Calculated properties

| Formula | Symmetry | Theory | Cell volume per atom [Å^3/atom] |
|---|---|---|---|
| Be₂Ge₃O₈ | No. 31 | r2SCAN meta-GGA | 8.6 |